Compound	Symmetry	Case	Method	Remark	Co-rich equilibrium activation enthalpy of diffusion via V_Co, with its most stable site as the zero of energy [eV]	Activation energy for Co-vacancy-mediated diffusion at equilibrium under Si-rich conditions, referenced to the most stable site [eV]
CoSi2	Fm-3m	dissolved Os, rich limits set by the pure elements or spontaneous vacancies, ignoring other compounds	RPBE on r2SCAN geometries	the same calculation in r2SCAN missed its lab check; this route is in doubt	4.85	2.69